compound	space group	theory	result
tetragonal Cu4 Pd5 Ti1	No. 123	r²SCAN	volume-specific absorption cross-section σ_abs/V of a small sphere in H₂O (400–700 nm) 16 μm²/μm³; volume-specific absorption cross-section σ_abs/V of a small sphere in H₂O (700–1350 nm) 3.9 μm²/μm³
orthorhombic Ru3 W1	No. 25	r²SCAN	reflectance at 450 nm 65 %; reflectance at 550 nm 65 %; reflectance at 633 nm 64 %; reflectance at 650 nm 64 %